Calculated properties

Pt(CH2CHCH2)2 + O3 + H2 thermal ALD of Pt on an Pt(111) substrate, reactants dosed in the order listed, doses: 10 Pa for 2 s then 100 Pa for 10 s then 100 Pa for 10 s, with 5 s purges by a mean-field microkinetic model on RPBE//rev-vdW-DF2 (worse than guessing on published processes) (remark: this model missed its lab check; the precursor already loosens a ligand as it lands; the model has no sink for the precursor's carbon, so any that stays limits growth; etching; that may be false, as this functional puts deposition too far uphill; the outcome rests on a by-product's vapour pressure, which is very unsure; etching may be this functional's error) => net GPC (Pt, 200 °C) -21000 atoms/nm², net GPC (Pt, 300 °C) -4.6e+06 atoms/nm²